When an O atom (bonded to 3 Ga; 2.65 Å from the defect) at an O vacancy (charge 0; the missing O was bonded to 3 Ga; nearest metals Ga at 1.5 Å, Ga at 1.6 Å, Ga at 2.3 Å, In at 3.5 Å and Ga at 3.7 Å) in amorphous In-Ga mixed oxide with a molar In-to-Ga ratio of 1:5 is calculated with HSE06 on r²SCAN geometries (remark: such values missed their lab check; a learned potential made the glass), the ¹⁷O quadrupole coupling C_Q (eQV_zz/h) is 4.49 MHz.
When an O atom (bonded to 3 In and 1 Zn; 3.07 Å from the defect) at an O vacancy holding one H (charge +1; as H on metal; the missing O was bonded to 2 In and 2 Zn; nearest metals Zn at 1.9 Å, Zn at 1.9 Å, In at 2.1 Å, In at 2.5 Å and Zn at 3.7 Å) in amorphous indium gallium zinc oxide with an atomic ratio of In:Ga:Zn = 3:1:1 is calculated with r²SCAN (remark: such values missed their lab check; a learned potential made the glass), the ¹⁷O quadrupole coupling C_Q (eQV_zz/h) is 1.03 MHz and the asymmetry parameter η of the electric field gradient tensor is 0.78.
When an O atom (bonded to 1 In and 2 Ga; 3.08 Å from the defect) at an O vacancy holding two H (charge +2; as one H on metal and a hydroxyl; the missing O was bonded to 1 In, 1 Ga and 1 Zn; nearest metals Zn at 1.9 Å, Ga at 1.9 Å, In at 2.3 Å, Ga at 3.3 Å and In at 3.7 Å) in amorphous indium gallium zinc oxide with an atomic ratio of In:Ga:Zn = 3:2:1 is calculated with LAK on r²SCAN geometries (remark: such values missed their lab check; a learned potential made the glass), the ¹⁷O quadrupole coupling C_Q (eQV_zz/h) is 4.84 MHz.
We ran LAK on r²SCAN geometries on an O atom (bonded to 1 In and 2 Ga; 3.20 Å from the defect) at an O vacancy (charge 0; the missing O was bonded to 2 In and 2 Zn; nearest metals Zn at 1.4 Å, In at 1.8 Å, Zn at 2.3 Å, In at 3.1 Å and Zn at 3.2 Å) in amorphous indium gallium zinc oxide with an atomic ratio of In:Ga:Zn = 1:3:2 (remark: such values missed their lab check; a learned potential made the glass) and found that its ¹⁷O quadrupole coupling C_Q (eQV_zz/h) is 4.11 MHz.
We ran r²SCAN on an O atom (bonded to 3 In; 3.11 Å from the defect) at an O vacancy with one H 3.3 Å away (charge -1; as H on metal; the missing O was bonded to 3 In; the metals nearest to the vacant site are In at 1.4 Å, In at 1.9 Å, In at 2.3 Å, In at 3.1 Å and In at 3.8 Å) in amorphous-phase In₂O₃ (remark: such values missed their lab check; a learned potential made the glass; metals trap two of the electrons, and in HSE06 such forms are almost never as stable as charge +1) and found that its ¹⁷O quadrupole coupling C_Q (eQV_zz/h) is 5.22 MHz and its asymmetry parameter η of the electric field gradient tensor is 0.48.
We ran HSE06 on r²SCAN geometries on an O atom (bonded to 2 In and 1 Ga; 2.69 Å from the defect) at an O vacancy holding one H (charge -1; as H on metal; the missing O was bonded to 1 In and 2 Ga; nearest metals In at 1.7 Å, Ga at 1.9 Å, Ga at 1.9 Å, Ga at 3.2 Å and Ga at 3.6 Å) in amorphous In-Ga-Zn oxide (In:Ga:Zn = 1:4:1) (remark: such values missed their lab check; a learned potential made the glass; metals trap two of the electrons, and in HSE06 such forms are almost never as stable as charge +1) and found that its ¹⁷O quadrupole coupling C_Q (eQV_zz/h) is 5.76 MHz.
We ran r²SCAN on an O atom (bonded to 3 In and 1 Zn; 2.69 Å from the defect) at two interstitial H from a split H2 (charge 0; as one H on metal and a hydroxyl; the metals nearest to either H are In at 1.8 Å, Zn at 2.3 Å, Zn at 2.4 Å, In at 2.8 Å and In at 2.8 Å) in amorphous In-Zn mixed oxide with a molar In-to-Zn ratio of 5:1 (remark: such values missed their lab check; a learned potential made the glass; the sign means little, as η is near 1) and found that its ¹⁷O quadrupole coupling C_Q (eQV_zz/h) is -2.49 MHz and its asymmetry parameter η of the electric field gradient tensor is 0.91.
We ran HSE06 on r²SCAN geometries on an O atom (of a hydroxyl; neighbours Zn at 1.94 Å (which has 5 O), In at 2.05 Å (6 O), In at 2.52 Å (6 O); H at 1.004 Å; 1.0 Å from the defect) at interstitial H (charge -1; as a hydroxyl; nearest metals Ga at 2.3 Å, Zn at 2.5 Å, In at 2.6 Å, Ga at 3.1 Å and In at 3.1 Å) in amorphous In-Ga-Zn oxide (In:Ga:Zn = 2:3:1) (remark: such values missed their lab check; a learned potential made the glass; metals trap two of the electrons, and in HSE06 such forms are almost never as stable as charge +1; includes a lasting rearrangement of the glass; the sign means little, as η is near 1) and found that its ¹⁷O quadrupole coupling C_Q (eQV_zz/h) is -4.92 MHz and its asymmetry parameter η of the electric field gradient tensor is 0.93.
When an O atom (bonded to 2 In and 1 Ga; 3.06 Å from the defect) at an O vacancy with one H 3.7 Å away (charge -1; as H on metal; the missing O was bonded to 4 In; the metals nearest to the vacant site are Ga at 1.7 Å, In at 1.7 Å, In at 1.8 Å, In at 3.2 Å and Zn at 3.6 Å) in amorphous indium gallium zinc oxide with an atomic ratio of In:Ga:Zn = 4:1:1 is calculated with LAK on r²SCAN geometries (remark: such values missed their lab check; a learned potential made the glass; it may ionize in a larger cell; metals trap two of the electrons, and in HSE06 such forms are almost never as stable as charge +1; the sign means little, as η is near 1), the ¹⁷O quadrupole coupling C_Q (eQV_zz/h) is -3.21 MHz.
We ran r²SCAN on an O atom (bonded to 1 In and 2 Ga; 3.93 Å from the defect) at an O vacancy holding one H (charge -1; as H on metal; the missing O was bonded to 3 Ga; nearest metals Ga at 1.6 Å, Ga at 2.1 Å, Ga at 2.9 Å, In at 3.1 Å and In at 3.4 Å) in amorphous In-Ga oxide (In:Ga = 1:2) (remark: such values missed their lab check; a learned potential made the glass; metals trap two of the electrons, and in HSE06 such forms are almost never as stable as charge +1; includes a lasting rearrangement of the glass) and found that its ¹⁷O quadrupole coupling C_Q (eQV_zz/h) is 4.89 MHz and its asymmetry parameter η of the electric field gradient tensor is 0.19.
When an O atom (bonded to 3 Ga at 1.81 to 1.95 Å) in amorphous-phase Ga₂O₃ (undefected host, quenched structure no. 6) is calculated with r²SCAN (remark: such values missed their lab check; a learned potential made the glass), the ¹⁷O quadrupole coupling C_Q (eQV_zz/h) is 4.23 MHz and the asymmetry parameter η of the electric field gradient tensor is 0.78.
When an O atom (bonded to 3 In; 2.96 Å from the defect) at an O vacancy with one H 3.7 Å away (charge -1; as H on metal; the missing O was bonded to 1 In and 2 Zn; the metals nearest to the vacant site are In at 1.7 Å, Zn at 1.8 Å, Zn at 1.9 Å, Zn at 2.5 Å and Zn at 3.2 Å) in low-density a-InGaZnO₄ model with ρ = 5.24 g·cm⁻³ is calculated with LAK on r²SCAN geometries (remark: such values missed their lab check; a learned potential made the glass; metals trap two of the electrons, and in HSE06 such forms are almost never as stable as charge +1), the ¹⁷O quadrupole coupling C_Q (eQV_zz/h) is 4.49 MHz.
We ran HSE06 on r²SCAN geometries on an O atom (bonded to 1 Ga and 3 Zn; 3.64 Å from the defect) at interstitial H (charge +1; as a hydroxyl; nearest metals Zn at 2.4 Å, Ga at 2.5 Å, Zn at 2.6 Å, Ga at 2.6 Å and Zn at 2.8 Å) in amorphous Ga-Zn mixed oxide with a molar Ga-to-Zn ratio of 1:5 (remark: such values missed their lab check; a learned potential made the glass) and found that its ¹⁷O quadrupole coupling C_Q (eQV_zz/h) is 3.86 MHz.
We ran r²SCAN on an O atom (bonded to 1 In, 1 Ga and 1 Zn; to 1 In, 2 Ga and 1 Zn without the defect; 3.09 Å from the defect) at an O vacancy (charge +2; the missing O was bonded to 1 In and 2 Ga; nearest metals Ga at 1.8 Å, In at 2.4 Å, Ga at 2.7 Å, Ga at 3.2 Å and In at 3.6 Å) in amorphous indium gallium zinc oxide with an atomic ratio of In:Ga:Zn = 1:1:2 (remark: such values missed their lab check; a learned potential made the glass) and found that its ¹⁷O quadrupole coupling C_Q (eQV_zz/h) is 4.14 MHz and its asymmetry parameter η of the electric field gradient tensor is 0.24.
When an O atom (bonded to 3 In and 1 Zn; 2.42 Å from the defect) at an O vacancy (charge +2; the missing O was bonded to 2 In and 1 Zn; nearest metals Zn at 2.2 Å, In at 2.6 Å, In at 2.6 Å, Zn at 2.9 Å and In at 3.1 Å) in amorphous indium gallium zinc oxide with an atomic ratio of In:Ga:Zn = 3:1:2 is calculated with r²SCAN (remark: such values missed their lab check; a learned potential made the glass), the ¹⁷O quadrupole coupling C_Q (eQV_zz/h) is -1.31 MHz and the asymmetry parameter η of the electric field gradient tensor is 0.57.
When an O atom (bonded to 2 In and 1 Zn; 3.85 Å from the defect) at an O vacancy holding one H (charge -1; as H on metal; the missing O was bonded to 3 In and 1 Zn; nearest metals Zn at 1.7 Å, In at 1.9 Å, In at 2.7 Å, Zn at 3.1 Å and In at 3.2 Å) in amorphous indium gallium zinc oxide with an atomic ratio of In:Ga:Zn = 5:1:6 is calculated with HSE06 on r²SCAN geometries (remark: such values missed their lab check; a learned potential made the glass; metals trap two of the electrons, and in HSE06 such forms are almost never as stable as charge +1), the ¹⁷O quadrupole coupling C_Q (eQV_zz/h) is 4.73 MHz.
When an O atom (bonded to 3 In and 1 Ga; 3.28 Å from the defect) at an O vacancy (charge +2; the missing O was bonded to 3 In and 1 Ga; nearest metals In at 2.1 Å, In at 2.2 Å, In at 2.6 Å, Ga at 2.6 Å and In at 3.6 Å) in amorphous In-Ga mixed oxide with a molar In-to-Ga ratio of 3:1 is calculated with HSE06 on r²SCAN geometries (remark: such values missed their lab check; a learned potential made the glass), the ¹⁷O quadrupole coupling C_Q (eQV_zz/h) is 2.44 MHz.
We ran r²SCAN on an O atom (bonded to 2 In and 2 Zn; 2.75 Å from the defect) at interstitial H (charge -1; as H on metal; nearest metals Zn at 1.8 Å, In at 1.9 Å, In at 2.9 Å, In at 3.3 Å and In at 3.4 Å) in amorphous indium gallium zinc oxide with an atomic ratio of In:Ga:Zn = 10:1:1 (remark: such values missed their lab check; a learned potential made the glass; the structure isn't a minimum in HSE06; usually not the lowest form at this charge) and found that its ¹⁷O quadrupole coupling C_Q (eQV_zz/h) is 2.57 MHz and its asymmetry parameter η of the electric field gradient tensor is 0.82.
We ran r²SCAN on an O atom (bonded to 2 Ga and 1 Zn at 1.80 to 1.96 Å) in amorphous Ga-Zn mixed oxide with a molar Ga-to-Zn ratio of 1:1 (undefected host, quenched structure no. 8) (remark: such values missed their lab check; a learned potential made the glass) and found that its ¹⁷O quadrupole coupling C_Q (eQV_zz/h) is 3.77 MHz and its asymmetry parameter η of the electric field gradient tensor is 0.71.
We ran r²SCAN on an O atom (bonded to 1 Ga and 3 Zn at 1.87 to 2.21 Å) in amorphous Ga-Zn mixed oxide with a molar Ga-to-Zn ratio of 1:2 (undefected host, quenched structure no. 3) (remark: such values missed their lab check; a learned potential made the glass) and found that its ¹⁷O quadrupole coupling C_Q (eQV_zz/h) is 5.65 MHz and its asymmetry parameter η of the electric field gradient tensor is 0.60.
We ran r²SCAN on an O atom (bonded to 2 In and 1 Ga; to 3 In and 1 Ga without the defect; 2.61 Å from the defect) at interstitial H (charge -1; as a hydroxyl; nearest metals Ga at 2.4 Å, In at 2.5 Å, In at 2.7 Å, In at 2.7 Å and In at 2.8 Å) in amorphous In-Ga mixed oxide with a molar In-to-Ga ratio of 2:1 (remark: such values missed their lab check; a learned potential made the glass; metals trap two of the electrons, and in HSE06 such forms are almost never as stable as charge +1) and found that its ¹⁷O quadrupole coupling C_Q (eQV_zz/h) is -3.34 MHz and its asymmetry parameter η of the electric field gradient tensor is 0.40.
We ran LAK on r²SCAN geometries on an O atom (bonded to 3 Ga and 1 Zn; 3.04 Å from the defect) at an O vacancy holding one H (charge -1; as H on metal; the missing O was bonded to 3 Ga and 1 Zn; nearest metals Ga at 1.6 Å, Ga at 1.7 Å, Ga at 2.3 Å, Zn at 2.6 Å and Ga at 3.4 Å) in amorphous Ga-Zn mixed oxide with a molar Ga-to-Zn ratio of 5:1 (remark: such values missed their lab check; a learned potential made the glass; metals trap two of the electrons) and found that its ¹⁷O quadrupole coupling C_Q (eQV_zz/h) is 2.46 MHz.
We ran LAK on r²SCAN geometries on an O atom (bonded to 1 In, 1 Ga and 2 Zn; 3.12 Å from the defect) at interstitial H (charge +1; as a hydroxyl; nearest metals Ga at 2.2 Å, Zn at 2.4 Å, Zn at 2.6 Å, Ga at 2.9 Å and In at 2.9 Å) in amorphous indium gallium zinc oxide with an atomic ratio of In:Ga:Zn = 2:1:3 (remark: such values missed their lab check; a learned potential made the glass; the sign means little, as η is near 1) and found that its ¹⁷O quadrupole coupling C_Q (eQV_zz/h) is 1.27 MHz.
We ran HSE06 on r²SCAN geometries on an O atom (bonded to 2 In and 2 Ga at 1.88 to 2.38 Å) in amorphous In-Ga mixed oxide with a molar In-to-Ga ratio of 1:1 (undefected host, quenched structure no. 5) (remark: such values missed their lab check; a learned potential made the glass; the sign means little, as η is near 1) and found that its ¹⁷O quadrupole coupling C_Q (eQV_zz/h) is 3.14 MHz.
We ran r²SCAN on an O atom (bonded to 1 In and 3 Zn; 3.17 Å from the defect) at an O vacancy holding one H (charge -1; as H on metal; the missing O was bonded to 2 In and 2 Zn; nearest metals Zn at 2.1 Å, In at 2.2 Å, In at 2.3 Å, Zn at 2.8 Å and Zn at 3.0 Å) in amorphous In-Zn oxide (In:Zn = 1:3) (remark: such values missed their lab check; a learned potential made the glass; it may ionize in a larger cell; metals trap two of the electrons, and in HSE06 such forms are almost never as stable as charge +1; the sign means little, as η is near 1) and found that its ¹⁷O quadrupole coupling C_Q (eQV_zz/h) is 2.26 MHz and its asymmetry parameter η of the electric field gradient tensor is 0.93.
When an O atom (bonded to 2 In and 1 Zn at 1.92 to 2.08 Å) in amorphous In-Zn mixed oxide with a molar In-to-Zn ratio of 1:2 (undefected host, quenched structure no. 5) is calculated with HSE06 on r²SCAN geometries (remark: such values missed their lab check; a learned potential made the glass; the sign means little, as η is near 1), the ¹⁷O quadrupole coupling C_Q (eQV_zz/h) is 4.66 MHz.
When an O atom (neighbours Ga at 1.90 Å (which has 4 O), Zn at 1.97 Å (4 O), Zn at 2.02 Å (4 O), Zn at 2.09 Å (4 O); 1.88 Å from the defect) at an O vacancy (charge +2; the missing O was bonded to 1 Ga and 2 Zn; nearest metals Zn at 1.8 Å, Ga at 2.4 Å, Zn at 2.5 Å, Zn at 2.7 Å and Ga at 2.8 Å) in amorphous indium gallium zinc oxide with an atomic ratio of In:Ga:Zn = 1:3:6 is calculated with r²SCAN (remark: such values missed their lab check; a learned potential made the glass; includes a lasting rearrangement of the glass; the sign means little, as η is near 1), the ¹⁷O quadrupole coupling C_Q (eQV_zz/h) is -2.75 MHz and the asymmetry parameter η of the electric field gradient tensor is 0.82.
We ran r²SCAN on an O atom (bonded to 2 In and 2 Zn at 1.89 to 2.33 Å) in amorphous In-Ga-Zn oxide (In:Ga:Zn = 2:1:1) (defect-free, quenched sample 8) (remark: such values missed their lab check; a learned potential made the glass) and found that its ¹⁷O quadrupole coupling C_Q (eQV_zz/h) is 3.54 MHz and its asymmetry parameter η of the electric field gradient tensor is 0.68.
We ran HSE06 on r²SCAN geometries on an O atom (bonded to 1 In, 1 Ga and 2 Zn; 3.02 Å from the defect) at interstitial H (charge +1; as a hydroxyl; nearest metals In at 2.6 Å, Zn at 2.7 Å, In at 2.8 Å, Zn at 2.9 Å and In at 3.0 Å) in amorphous indium gallium zinc oxide with an atomic ratio of In:Ga:Zn = 1:2:1 (remark: such values missed their lab check; a learned potential made the glass) and found that its ¹⁷O quadrupole coupling C_Q (eQV_zz/h) is 3.61 MHz.
When an O atom (bonded to 4 Zn; 2.53 Å from the defect) at an O vacancy with one H 4.2 Å away (charge -1; as H on metal; the missing O was bonded to 4 Zn; the metals nearest to the vacant site are Zn at 1.5 Å, Zn at 1.7 Å, In at 2.1 Å, Zn at 2.7 Å and Zn at 3.3 Å) in amorphous indium gallium zinc oxide with an atomic ratio of In:Ga:Zn = 1:1:4 is calculated with HSE06 on r²SCAN geometries (remark: such values missed their lab check; a learned potential made the glass; it may ionize in a larger cell; metals trap two of the electrons, and in HSE06 such forms are almost never as stable as charge +1), the ¹⁷O quadrupole coupling C_Q (eQV_zz/h) is -1.28 MHz.
We ran LAK on r²SCAN geometries on an O atom (bonded to 2 Ga and 1 Zn; 2.59 Å from the defect) at interstitial H (charge -1; as a hydroxyl; nearest metals Ga at 2.2 Å, Ga at 2.2 Å, Zn at 2.4 Å, Ga at 2.9 Å and Ga at 3.1 Å) in amorphous Ga-Zn mixed oxide with a molar Ga-to-Zn ratio of 2:1 (remark: such values missed their lab check; a learned potential made the glass; metals trap two of the electrons) and found that its ¹⁷O quadrupole coupling C_Q (eQV_zz/h) is 4.66 MHz.
When an O atom (bonded to 3 In and 1 Zn; 3.77 Å from the defect) at an O vacancy with one H 3.8 Å away (charge -1; as H on metal; the missing O was bonded to 1 Ga and 2 Zn; the metals nearest to the vacant site are In at 1.6 Å, In at 1.8 Å, Zn at 1.9 Å, Zn at 3.5 Å and In at 3.6 Å) in amorphous indium gallium zinc oxide with an atomic ratio of In:Ga:Zn = 5:1:3 is calculated with HSE06 on r²SCAN geometries (remark: such values missed their lab check; a learned potential made the glass; it may ionize in a larger cell; metals trap two of the electrons, and in HSE06 such forms are almost never as stable as charge +1), the ¹⁷O quadrupole coupling C_Q (eQV_zz/h) is 1.28 MHz.